First-principles data

| crystal | system | theory | remark | Si dopant formation energy with α-cristobalite as the source and m-HfO₂ as the sink [eV per Si] |
|---|---|---|---|---|
| polar o-phase (Pca21) HfO₂ (100) film with 6 layers of metal ions and vacuum on both sides | polar axis c, 1×2 cell, bare, doped with 1 Si for Hf per 51 Å² cell, dopants in the outermost cation layer | one-shot HSE06 on r²SCAN+rVV10 orbitals and geometries | not checked against measurements; the doped film is only metastable | 0.201 |